First-principles data

| Formula | Space group | System | Functional | Remark | Ionization potential (IP) [eV] |
|---|---|---|---|---|---|
| zinc-blende AlP | F-43m | (110) surface, 15.5 Å film | DFT-PBEsol | - | 5.73 |
| CuInO2 | R3m | (11-20) surface, 3.4 Å film | DFT-PBEsol | - | 5.17 |
| TiPBr | P3m1, #156 | sheet, 2-layer-thick film | DFT-HSE06 | doubtful | 5.26 |
| InTe | P-6m2, #187 | sheet, 1L | PBE+D3(BJ) | - | 5.47 |
| ZrSnO4 | I41/amd | (001) surface, 3.4 Å film | DFT-PBE | - | 6.40 |
| lonsdaleite Si | - | (10-10) face, 16.7 Å thick hydrogen-passivated film | DFT (LDA) | - | 4.43 |
| GeH | P-3m1, #164 | sheet, 1L | r2SCAN+rVV10 | - | 5.00 |
| Al4P3As | Cm | (010) surface, 9.8 Å film | DFT-HSE06 | - | 6.09 |